When AgSr2F6 in Cmce, #64 is calculated with r²SCAN, the root-mean-square displacement of silver atoms along a at 298 K is 0.081 Å, the rms displacement u_rms of Ag along [010] at T = 298 K is 0.105 Å, the u_rms,∥c(Ag, 298 K) is 0.105 Å, the root-mean-square displacement of strontium atoms along a at 298 K is 0.089 Å, the rms displacement u_rms of Sr along [010] at T = 298 K is 0.086 Å and the u_rms,∥c(Sr, 298 K) is 0.086 Å.